Computed values

[GGA-PBE] Sn3Bi2 (Pn-3m, #224), uniaxial strain ∥ [111]: +4.5% (remark: doubtful: the k-mesh, or the interpolation on it, may be too coarse): mean density of states in a window of roughly ±0.2 eV centred on EF = 0.381 states/eV per atom
[r2SCAN meta-GGA] Ga2BC2 (I4/mmm, #139): mean density of states in a window of roughly ±0.2 eV centred on EF = 0.145 states/eV per atom
[GGA-PBE] CoIr2GeSi4 (Pm, #6), under 12 GPa: mean density of states in a window of roughly ±0.2 eV centred on EF = 0.376 states/eV per atom
[LAK] PtSn4 (P4/nbm), on the lattice of PtPb4 (remark: doubtful): mean density of states in a window of roughly ±0.2 eV centred on EF = 0.400 states/eV per atom
[GGA-PBEsol] Co3NiSi4 (R3, #146), (0001)-plane biaxial strain: -1%: mean density of states in a window of roughly ±0.2 eV centred on EF = 0.391 states/eV per atom, strain-induced change in total energy = 2.984 meV/atom, mean in-plane stress σ∥ (positive = tensile) = -4.504 GPa
[RPBE] Mo (Im-3m): mean density of states in a window of roughly ±0.2 eV centred on EF = 0.642 states/eV per atom, Fermi-surface average of vF = 7.584 10⁵ m/s
[rSCAN] PtTi (Pm-3m, #221), using the CoTi cell parameters: mean density of states in a window of roughly ±0.2 eV centred on EF = 1.180 states/eV per atom, Fermi-surface average of vF = 4.795 10⁵ m/s
[GGA-PBEsol] Fe6CoPtNi2 (P4mm, #99): mean density of states in a window of roughly ±0.2 eV centred on EF = 0.905 states/eV per atom, spin polarization near EF = -45.93 %, maximum local spin moment = 2.747 μB
[r2SCAN meta-GGA] hcp silver, (0001)-plane biaxial strain: -2%: mean density of states in a window of roughly ±0.2 eV centred on EF = 0.271 states/eV per atom, Fermi-surface average of vF = 14.10 10⁵ m/s, mean in-plane stress σ∥ (positive = tensile) = -3.710 GPa
[GGA-PBE] MoSbI (P-6m2, #187), under 1.5 GPa: mean density of states in a window of roughly ±0.2 eV centred on EF = 1.031 states/eV per atom
[r2SCAN meta-GGA] Sc2TaNbAg4 (Pmm2, #25): mean density of states in a window of roughly ±0.2 eV centred on EF = 1.094 states/eV per atom
[GGA-PBE] vanadium pentoxide (Cmmm, #65), using the Ta2O5 cell parameters: mean density of states in a window of roughly ±0.2 eV centred on EF = 0.360 states/eV per atom
[GGA-PBE] YNb3C3 (P-6m2, #187), (0001)-plane biaxial strain: -3%: mean density of states in a window of roughly ±0.2 eV centred on EF = 0.521 states/eV per atom, strain-induced change in total energy = 29.74 meV/atom, mean in-plane stress σ∥ (positive = tensile) = -10.39 GPa
[revPBE] tetragonal BaFe2As2 (I4/mmm), -0.5% biaxial strain in the (001) plane (remark: doubtful): mean density of states in a window of roughly ±0.2 eV centred on EF = 0.678 states/eV per atom
[GGA-PBEsol] HfFe2 (Fd-3m, #227), ferromagnetic order: mean density of states in a window of roughly ±0.2 eV centred on EF = 0.813 states/eV per atom, spin polarization near EF = -5.14 %, maximum local spin moment = 1.723 μB
[LDA (VWN)] MoNi2Si6 (P-3m1), at 5 GPa: mean density of states in a window of roughly ±0.2 eV centred on EF = 0.283 states/eV per atom